Boltzmann equation in r2SCAN+U gives Ni1 O4 Te1 in I4₁md, #109 (temperature: 300) (remark: without scattering by spins) a r2SCAN+U direction-averaged lattice thermal conductivity κ_L at 300 K of 18.59 W/m·K, a minimum over directions of the lattice thermal conductivity κ_l at 300 K from Boltzmann transport using r2SCAN with a Hubbard U correction of 17.90 W/m·K and a ratio of maximum to minimum directional lattice thermal conductivity at 300 K from the Boltzmann transport equation with r2SCAN+U of 1.12.